Rh(111) (clean surface), surface Rh atom (bonded to 9 Rh, and to S of the adsorbate; 0.1 Å above the adsorbate-free surface's top heavy atom; one of 2 alike) beside intact adsorbed EtSH, 1.01 nm⁻² coverage by RPBE ΔSCF on r²SCAN+rVV10 geometries (remark: its lab check passed, but had no case like this; at best metastable, as a reacted form is lower) => rhodium 3d5/2 electron binding energy below the Fermi level after calibration against a single experimental peak 307.08 eV, Rh 3d5/2 CLS relative to the substrate component -0.14 eV